Computed values

formula & space group & method & conduction band edge spin splitting [eV] \\
\hline
orthorhombic FeCrBr$_6$ & Fdd2, orthorhombic & r²SCAN+rVV10 & 2.08 \\
monoclinic NiV$_2$Br$_6$ & P2/m, monoclinic & r²SCAN+rVV10 & 0.00 \\